First-principles data

1. O₆PdSr₃Zn in No. 167: r²SCAN static permittivity 13.4
2. orthorhombic Ba2SiO4 in Pnma, holes: HSE06 + SOC Seebeck coefficient at 900 K (doping 1e+18 per cm³) 835 μV/K, Seebeck coefficient at 900 K (doping 1e+19 per cm³) 637 μV/K, Seebeck coefficient at 900 K (doping 1e+20 per cm³) 438 μV/K, Seebeck coefficient at 900 K (doping 1e+21 per cm³) 239 μV/K
3. MgAu2(SO4)4 in Fdd2: r²SCAN spontaneous polarisation 11.7 μC/cm², switching barrier upper bound 15.5 meV/atom, polar well depth upper bound 15.5 meV/atom, ideal switching field upper bound 23.9 MV/cm, non-polar reference's energy above the crystal 15.5 meV/atom
4. B₂NbO₆Rb in No. 31: r²SCAN highest polar longitudinal frequency 1529 cm-1
5. K3Cu3As2 in R-3m, holes: r2SCAN + SOC (remark: The undoped crystal's own electrons and holes change the coefficient by 10 μV/K or more up to 10¹⁸ per cm³ at 900 K, and the second set's often at heavier doping and lower temperature too. Those values hang on the gap, and on giving electrons and holes the same relaxation time. r2SCAN usually makes a gap too narrow. HSE06 gives these bands a gap of 2.04 eV) Seebeck coefficient at 900 K (doping 1e+18 per cm³) 770 μV/K, Seebeck coefficient at 900 K (doping 1e+19 per cm³) 589 μV/K, Seebeck coefficient at 900 K (doping 1e+20 per cm³) 392 μV/K, Seebeck coefficient at 900 K (doping 1e+21 per cm³) 202 μV/K
6. silver metagermanate in No. 36: r²SCAN electronic permittivity 5.27, ionic permittivity 8.50, refractive index 2.30, birefringence 0.127, reflectance below the gap 0.155, electronic polarisability 12.0 Å³ per formula unit
7. CaClFeO₂ in No. 12: r2SCAN+U vibrational free energy (50 K) 54 meV/atom, vibrational free energy (100 K) 52 meV/atom, vibrational free energy (200 K) 41 meV/atom, vibrational free energy (298 K) 21 meV/atom, vibrational free energy (600 K) -78 meV/atom, vibrational free energy (1000 K) -266 meV/atom
8. Cu₂K₂S₄Th in No. 12: HSE06 + SOC undoped carriers of each sign (900 K) 1.1e+15 per cm³